Computed values

TeSe2 [C2, No. 5], two-dimensional (2D) nanosheet, 3 monolayers by SCAN+rVV10 => electron effective mass 0.44 m_e
B2 NiMn [Pm-3m, No. 221], W substitutional on Mn, 12.5% W substitution by WC => density of states within about 0.4 eV of the Fermi level 0.992 states/eV per atom, spin polarisation near the Fermi level -33.37 %, net spin moment of the cell 29.37 μB, largest spin moment on one atom 3.498 μB
Nb8Ni3Pt [C2/m, No. 12] by HSE06 => calculated band gap 0.0 eV
FePd3(11-20) surface [R-3m, No. 166], 4.1 Å slab by LDA (remark: doubtful: it includes the strain energy of another functional's geometry) => surface energy 2.3 J/m2
Cs2Cd2OSe2(010) surface [C2/m, No. 12], 10.8 Å slab by SevenNet-0+D3(BJ) (machine-learned potential) => surface energy 0.4 J/m2
Mg5ZnGeO8 [Immm, No. 71] by rigid-ion Morse (force field) => bulk modulus 149 GPa
Ti6NO2(11-20) surface [P-31m, No. 162], 7.7 Å slab by PBEsol+U => density of states within about 0.2 eV of the Fermi level 1.228 states/eV per atom
Sr3GeO(100) surface [Pnma, No. 62], 14.2 Å slab by r2SCAN => ionization potential 1.9 eV